Computed values

1. SrCaFeAlO5 [P212121]: r2SCAN largest site-resolved magnetic moment 3.77 Bohr magnetons, magnetization 0.00 T, ferromagnetic stabilization energy relative to the lowest competing magnetic order -221 meV per magnetic atom
2. Fe3Al2 [Pmmm]: r2SCAN largest site-resolved magnetic moment 2.81 Bohr magnetons, magnetization 1.25 T, magnitude of the spin polarisation of the Fermi-level density of states 36 %, ferromagnetic stabilization energy relative to the lowest competing magnetic order 14 meV per magnetic atom
3. monoclinic titanium(III) borate (TiBO3) [C2/c]: r²SCAN+U (remark: the magnetic order is undecided) largest site-resolved magnetic moment 0.75 Bohr magnetons, magnetization 0.25 T, ferromagnetic stabilization energy relative to the lowest competing magnetic order 0.0 meV per magnetic atom
4. trigonal Zr20Co6As21 [P-3m1]: r2SCAN (remark: the magnetic order is undecided) largest site-resolved magnetic moment 0.68 Bohr magnetons, magnetization 0.02 T, magnitude of the spin polarisation of the Fermi-level density of states 5 %, ferromagnetic stabilization energy relative to the lowest competing magnetic order 0.0 meV per magnetic atom